First-principles data

| formula | space group | case | functional | remark | formation energy [eV per atom] |
|---|---|---|---|---|---|
| cubic MoTaW$_{2}$ | No. 216 | - | LDA | doubtful: it includes the strain energy of another functional's geometry | -0.10 |
| Hf2Ge | I4/mcm | - | r2SCAN | - | -0.72 |
| monoclinic Hf$_{3}$S$_{2}$TaTe$_{6}$ | No. 10 | - | LDA | doubtful: it includes the strain energy of another functional's geometry | -0.87 |
| tetragonal InZnZr$_{2}$ | No. 123 | - | r2SCAN+D3(BJ) | - | -0.37 |
| Nb5Ge | Cmmm | - | PBEsol | - | -0.19 |
| rhombohedral Al$_{2}$As$_{2}$In$_{4}$P$_{3}$Sb | No. 146 | - | PBEsol+D3(BJ) | doubtful: it includes the strain energy of another functional's geometry | -0.15 |
| tetragonal In$_{5}$N$_{2}$P$_{2}$Sb | No. 119 | - | HSE06 | doubtful: it includes the strain energy of another functional's geometry | 0.09 |
| Ba12AlZn2 | I4/m | - | optB88-vdW | doubtful: it includes the strain energy of another functional's geometry | 0.03 |
| trigonal Cl$_{6}$KMgSb | No. 149 | - | PET-OMat-S (machine-learned potential) | - | -1.65 |
| YPd2Sn2 | P4/nmm | - | PBEsol | - | -0.75 |
| monoclinic AlC$_{3}$Ga$_{2}$Mn$_{3}$Sc$_{6}$ | No. 12 | - | MS-PBEl | doubtful: it includes the strain energy of another functional's geometry | -0.46 |
| NbW | P4/nmm | - | PET-OMAD-S (machine-learned potential) | - | -0.03 |
| tetragonal Co$_{2}$Ni$_{2}$Pt | No. 139 | - | PET-OMat-S (machine-learned potential) | - | -0.01 |
| tetragonal CrIr$_{2}$Zn | No. 123 | - | PBEsol | - | -0.22 |
| tetragonal GeMoO$_{4}$ | No. 109 | - | PBEsol | - | -1.75 |
| tetragonal BiTi | No. 129 | 2D sheet, 1L | SCAN+rVV10 | - | -0.16 |
| tetragonal Ag$_{2}$In$_{2}$Sn | No. 127 | - | r2SCAN+SOC | doubtful: it includes the strain energy of another functional's geometry | 0.09 |
| Sc3RuGa2Zn3 | P-62m | - | PBEsol | - | -0.43 |
| monoclinic CoFe$_{3}$Ir$_{4}$Zr$_{4}$ | No. 10 | - | MACE-MPA-0 (machine-learned potential) | - | -0.58 |
| hexagonal Fe$_{3}$Hf$_{2}$Sn | No. 194 | - | r2SCAN | doubtful: it includes the strain energy of another functional's geometry | -0.22 |
| orthorhombic As$_{2}$Zr$_{3}$ | No. 62 | - | WC | doubtful: it includes the strain energy of another functional's geometry | -1.12 |
| orthorhombic PPdSc | No. 62 | - | PBEsol | - | -1.34 |
| Ba4Sb3As | P1 | - | PBEsol | - | -0.98 |
| trigonal BiKS$_{2}$ | No. 164 | - | PET-OMat-S+D3(BJ) (machine-learned potential) | - | -0.90 |